1. HgCdSeS [R3m, no. 160]: r²SCAN shear modulus 15 GPa, tensile modulus 41 GPa
2. Hg₃Te₂S [Imm2, no. 44]: r2SCAN+rVV10 shear modulus 13 GPa, tensile modulus 36 GPa